crystal & symmetry & theory & result \\
\hline
TiIrPtAl & I-4m2 & r2SCAN & principal component of the electric field gradient at the titanium site -0.73 ×10²¹ V/m²; titanium electric field gradient (EFG) asymmetry parameter 0.00; Ti NQCC (absolute value) 4.37 MHz; highest Ti NQR frequency 0.937 MHz; principal component of the electric field gradient at the aluminum site 0.62 ×10²¹ V/m²; aluminum electric field gradient (EFG) asymmetry parameter 0.00 \\
Ni3S8 & R-3 & r2SCAN & principal component of the electric field gradient at the nickel site 1.76 ×10²¹ V/m²; nickel electric field gradient (EFG) asymmetry parameter 0.68; Ni NQCC (absolute value) 6.89 MHz; highest Ni NQR frequency 3.70 MHz \\
La2Ti3VO10 & C222 & r2SCAN+U & principal component of the electric field gradient at the lanthanum site -9.27 ×10²¹ V/m²; lanthanum electric field gradient (EFG) asymmetry parameter 0.26; La NQCC (absolute value) 46.2 MHz; highest La NQR frequency 9.83 MHz \\
CaY2O4 & Fd-3m & r2SCAN & principal component of the electric field gradient at the calcium site 0.00 ×10²¹ V/m²; principal component of the electric field gradient at the yttrium site -6.06 ×10²¹ V/m²; yttrium electric field gradient (EFG) asymmetry parameter 0.00; principal component of the electric field gradient at the oxygen site -0.29 ×10²¹ V/m²; oxygen electric field gradient (EFG) asymmetry parameter 0.00; O NQCC (absolute value) 0.177 MHz \\